Sc8Ru6CoRh (Cmmm) by r2SCAN meta-GGA → mean interatomic distance between rhodium and its 8 nearest neighbouring atoms 2.778 Å
La2CoRh3Pt6 (C2/m) by r2SCAN meta-GGA (remark: not the ground state) → mean interatomic distance between rhodium and its 8 nearest neighbouring atoms 2.661 Å, mean interatomic distance between cobalt and its 8 nearest neighbouring atoms 2.633 Å